SevenNet-0 (machine-learned potential) run on CrMoN2 (space group P3m1) finished: Hill-averaged shear modulus G_H = 65.86 GPa, VRH Young's modulus = 184.6 GPa, C11 = 389.7 GPa, C12 = 237.3 GPa, C13 = 235.0 GPa, C33 = 686.0 GPa
PET-OMat-S (machine-learned potential) run on TaW₂MoN₄ (space group Amm2, no. 38) finished: Hill-averaged shear modulus G_H = 160.9 GPa, VRH Young's modulus = 420.1 GPa, Poisson's ratio from the Hill-averaged bulk and shear moduli = 0.305
PET-OMat-S (machine-learned potential) run on NaAgP₄Bi₂Se₁₂ (space group P1, no. 1) finished: Hill-averaged shear modulus G_H = 7.14 GPa, VRH Young's modulus = 18.67 GPa, Γ-point frequency of the computational cell's topmost phonon branch = 463.6 cm^-1, Poisson's ratio from the Hill-averaged bulk and shear moduli = 0.308, aggregate compressional wave velocity V_P = 2.323 km s⁻¹, S-wave velocity of the polycrystalline material = 1.223 km s⁻¹
MACE-MPA-0 (machine-learned potential) run on ordered Mg₀.₂₅Cd₀.₅Zn₀.₂₅O (space group P3m1, no. 156) finished: Hill-averaged shear modulus G_H = 26.28 GPa, VRH Young's modulus = 72.33 GPa, C11 = 130.2 GPa, C12 = 72.67 GPa, C13 = 76.95 GPa, C33 = 169.2 GPa
PET-OMat-S (machine-learned potential) run on Na₃Ag₂Cl₅ (space group Immm, no. 71) finished: Hill-averaged shear modulus G_H = 11.61 GPa, VRH Young's modulus = 30.84 GPa
EAM (force field) run on TaWMo₂ (space group Fm3̄m, no. 225) finished: Hill-averaged shear modulus G_H = 112.1 GPa, VRH Young's modulus = 293.0 GPa, C11 = 396.6 GPa, C12 = 182.3 GPa, C44 = 115.5 GPa
SevenNet-0 (machine-learned potential) run on NiIr₃Ge₂Si₂ (space group Fmm2, no. 42) finished: Hill-averaged shear modulus G_H = 34.65 GPa, VRH Young's modulus = 97.86 GPa, Γ-point frequency of the computational cell's topmost phonon branch = 286.5 cm^-1, Poisson's ratio from the Hill-averaged bulk and shear moduli = 0.412, aggregate compressional wave velocity V_P = 4.367 km s⁻¹, S-wave velocity of the polycrystalline material = 1.688 km s⁻¹
PET-MAD-S 1.6+D3(BJ) (machine-learned potential) run on ordered Al₁.₅Ga₀.₅PN (space group Cmc2₁, no. 36) finished: Hill-averaged shear modulus G_H = 73.42 GPa, VRH Young's modulus = 185.7 GPa, Γ-point frequency of the computational cell's topmost phonon branch = 687.3 cm^-1, mixing energy relative to Al₃GaN₄ and Al₃GaP₄ in the P63mc structure = 208.1 meV atom⁻¹, Poisson's ratio from the Hill-averaged bulk and shear moduli = 0.265, Vickers hardness H_V from an empirical formula = 11.09 GPa